1. interstitial O near the interfaces of Hf0.5Zr0.5O2 over SiO2 on Si(001), 0.1 Å into the Si from interface 4, the lower (001) face of Si against SiO2, bonded to 2 Si at charge 0, bonded to 2 Si at charge -2, Fermi level at the VBM of Si, against O2 molecules: DFT-HSE06 (remark: one site in one model; not converged with the cell's size; its depth differs with its charge; not checked against measurements) formation energy (charge -2) -0.22 eV
2. Me-amd adsorbed on Ru(10-15) precovered with 17.7 Si per nm², 1.35 nm² cell, Me-amd: N,N'-dimethylacetamidinate: RPBE//rev-vdW-DF2 (remark: the same calculation in rev-vdW-DF2 missed its lab check on clean surfaces; the surface itself rearranges; the layer rearranges into a lower form than its reference; the layer is metastable) formation energy (against CH4(g), NH3(g) and H2(g)) 4.29 eV, change in adsorption energy from the clean surface (positive if weaker) 0.26 eV